DFT results

Sr2AuSn [Amm2] by HSEsol → frequency of the lowest Γ-point optical mode (negative values denote imaginary frequencies) 44.09 1/cm
LaH2I [R-3m] by vdW-DF2 → frequency of the lowest Γ-point optical mode (negative values denote imaginary frequencies) 29.08 1/cm
FePt3Zn2 [P4/mmm] by HSE06 → frequency of the lowest Γ-point optical mode (negative values denote imaginary frequencies) 77.78 1/cm
NiPt2Cu5 [Pmmm] by PET-OMat-S (machine-learned potential) → frequency of the lowest Γ-point optical mode (negative values denote imaginary frequencies) 77.94 1/cm
KTlBr2 [R-3m] by LDA → frequency of the lowest Γ-point optical mode (negative values denote imaginary frequencies) 56.64 1/cm
Sc2Ni2O7 [Fd-3m] by PET-OMAD-S (machine-learned potential) → frequency of the lowest Γ-point optical mode (negative values denote imaginary frequencies) 137.5 1/cm
KSrSiO3F [P-6m2] by SevenNet-0 (machine-learned potential) → frequency of the lowest Γ-point optical mode (negative values denote imaginary frequencies) -118.7 1/cm
CaRh2 [Fd-3m] by BLYP → frequency of the lowest Γ-point optical mode (negative values denote imaginary frequencies) 87.86 1/cm
Ge2SnS3 [P-3m1] by PET-MAD-S 1.6 (machine-learned potential) → frequency of the lowest Γ-point optical mode (negative values denote imaginary frequencies) -120.7 1/cm
Y2Ag5Si2 [P4/mmm] by PBEsol → frequency of the lowest Γ-point optical mode (negative values denote imaginary frequencies) 54.29 1/cm
Ni2AgCu2 [I4mm] by EAM (force field) → frequency of the lowest Γ-point optical mode (negative values denote imaginary frequencies) 75.87 1/cm
ScAgCr2O8 [I-4m2] by MACE-MPA-0 (machine-learned potential) → frequency of the lowest Γ-point optical mode (negative values denote imaginary frequencies) 66.87 1/cm
AsAl3N3Sb [Cm] by MACE-MPA-0 (machine-learned potential) → frequency of the lowest Γ-point optical mode (negative values denote imaginary frequencies) 61.17 1/cm
ScPtPd2 [P4/mmm] by HSE06 → frequency of the lowest Γ-point optical mode (negative values denote imaginary frequencies) 123.5 1/cm
GaBP2 [P3m1] by SevenNet-l3i5 (machine-learned potential) → frequency of the lowest Γ-point optical mode (negative values denote imaginary frequencies) 65.70 1/cm
Mg4Ir8Al3Si [Pm-3m] by PBEsol → frequency of the lowest Γ-point optical mode (negative values denote imaginary frequencies) 110.4 1/cm
CsInBiH [P3m1] by BLYP → frequency of the lowest Γ-point optical mode (negative values denote imaginary frequencies) 40.75 1/cm
Ti3Mo5 [Im-3m] by SevenNet-l3i5 (machine-learned potential) → frequency of the lowest Γ-point optical mode (negative values denote imaginary frequencies) 120.3 1/cm
Y3TiN [Pm-3m] by PET-OMat-S (machine-learned potential) → frequency of the lowest Γ-point optical mode (negative values denote imaginary frequencies) 127.3 1/cm
CaLaIrZn [Amm2] by HSE06 → frequency of the lowest Γ-point optical mode (negative values denote imaginary frequencies) 69.17 1/cm
Y2Pt6B [Fm-3m] by PET-MAD-S 1.6 (machine-learned potential) → frequency of the lowest Γ-point optical mode (negative values denote imaginary frequencies) 66.90 1/cm
YTa3O9 [Pnma], keeping the LaTa3O9 lattice by PBEsol → frequency of the lowest Γ-point optical mode (negative values denote imaginary frequencies) 14.37 1/cm, relative permittivity ε_r (electronic contribution, averaged over directions) 5.577, directionally averaged long-wavelength refractive index 2.362
BaCdPF [P4/nmm] by PBEsol → frequency of the lowest Γ-point optical mode (negative values denote imaginary frequencies) 58.85 1/cm
LaPtAlO6 [P312] by MACE-MPA-0 (machine-learned potential) → frequency of the lowest Γ-point optical mode (negative values denote imaginary frequencies) 101.2 1/cm
Co2Rh5Pt [I4/mmm] by PET-OMat-S (machine-learned potential) → frequency of the lowest Γ-point optical mode (negative values denote imaginary frequencies) 75.48 1/cm
LiCuBi2O2S2 [P-4m2] by MACE-MPA-0+D3(BJ) (machine-learned potential) → frequency of the lowest Γ-point optical mode (negative values denote imaginary frequencies) 56.69 1/cm
Sr3NbN3 [Cmcm] by r2SCAN → frequency of the lowest Γ-point optical mode (negative values denote imaginary frequencies) 26.29 1/cm
CsCN [R3m] by PET-OMat-S (machine-learned potential) → frequency of the lowest Γ-point optical mode (negative values denote imaginary frequencies) 89.92 1/cm
K2ZrF4Br2 [I4/mmm] by SevenNet-0 (machine-learned potential) → frequency of the lowest Γ-point optical mode (negative values denote imaginary frequencies) 39.82 1/cm
MgPtNiIn [F-43m] by PET-OMat-S (machine-learned potential) → frequency of the lowest Γ-point optical mode (negative values denote imaginary frequencies) 93.54 1/cm
Sc3Au2Zn2Ge2 [Cm] by SevenNet-0 (machine-learned potential) → frequency of the lowest Γ-point optical mode (negative values denote imaginary frequencies) 34.57 1/cm
L12 TiAl3, -2% uniaxial strain parallel to [110] by PET-MAD-S 1.6 (machine-learned potential) → frequency of the lowest Γ-point optical mode (negative values denote imaginary frequencies) 274.9 1/cm